DFT results

triclinic BaCoP2O7 (P-1), Ge_{P} (site 1 of 2), substituted fraction x = 1/12; DFT-PBEsol; substitution energy E_sub 3.04 eV
hexagonal BaNi3Ge2 (P63/mmc), In_{Ge}, substituted fraction x = 1/12; DFT-r2SCAN; substitution energy E_sub 0.85 eV
MoN (P3m1), Br substituting for N, 1 in 18; DFT-r2SCAN; substitution energy E_sub 6.31 eV
InSbTe2, As_{Te} (5-fold site) in a sheet, substituted fraction x = 1/16; DFT-HSE06 (remark: doubtful: it includes the strain energy of another functional's geometry); substitution energy E_sub 0.50 eV